DFT results

Calculations on the (100) face of β-NaFeO2-type zinc germanium nitride (film thickness 8.3 Å) with DFT (PBE) yield an ionization potential of 5.51 eV.
Calculations on the (110) face of indium(III) antimonide-I (film thickness 11.4 Å) with DFT-LDA yield a surface energy of 0.53 J/m².